When (SF3)(BF4) (trifluorosulfonium tetrafluoroborate) (Pnma) (element: S) is calculated with BSE on r2SCAN, the BSE depth of the lowest-energy S K-edge XAS peak below the CBM is 7.5 eV and the X-ray linear dichroism (XLD) at the sulfur K edge is 2.02 Mb.
We ran BSE on r2SCAN on beta-SO3 (P21/c) (element: S) and found that its BSE depth of the lowest-energy S K-edge XAS peak below the CBM is 3.3 eV and its X-ray linear dichroism (XLD) at the sulfur K edge is 0.90 Mb.
We ran BSE on r2SCAN on GeS2F12 (Pnnm) (element: S) and found that its BSE depth of the lowest-energy S K-edge XAS peak below the CBM is 6.8 eV and its X-ray linear dichroism (XLD) at the sulfur K edge is 1.39 Mb.